{"formula": "HfAl3", "sg": "I4/mmm, No. 139", "case": "vacant Al site, D0_22 phase, 2-fold Wyckoff position with site symmetry 4/mmm", "xc": "PBEsol + dilute-defect thermodynamics with r2SCAN vibrations", "remark": "the same calculation in r2SCAN missed its lab check on diffusion in compounds", "log10 of the equilibrium defect concentration per lattice site at 400 °C in the stoichiometric crystal": -16.8, "log10 of the equilibrium defect concentration per lattice site at 400 °C with 0.2 at.% excess Al": -19.3, "log10 of the equilibrium defect concentration per lattice site at 400 °C with 0.2 at.% excess Hf": -15.2}